crystal, symmetry, functional, Voigt–Reuss–Hill shear modulus [GPa], Hill Young's modulus E_H [GPa], elastic tensor component C11 [GPa], elastic tensor component C12 [GPa], elastic tensor component C13 [GPa], elastic tensor component C33 [GPa]
CdMgTiSe4, I-4, MACE-MPA-0 (machine-learned potential), 12.28, 30.63, 35.61, 14.15, 12.75, 31.24